Computed values

* Ag₃AsS₄ (Pmn2₁): r2SCAN ΔEf -0.15 eV/atom
* SnAlGeSb (R3m): r2SCAN+rVV10 ΔEf -0.09 eV/atom
* WO (Cccm): r2SCAN+U ΔEf -0.81 eV/atom
* WNi₂Te₂ (Pnma): r2SCAN ΔEf -0.06 eV/atom
* BiLa₂O₂ (Ibam): r2SCAN+rVV10 ΔEf -2.98 eV/atom
* Bi₆Sn₅ (R3̄m): r2SCAN ΔEf 0.10 eV/atom
* V₃BN (Cmcm): r2SCAN ΔEf -0.92 eV/atom
* defect pyrochlore NbTlO₃: HSE06 ΔEf -2.16 eV/atom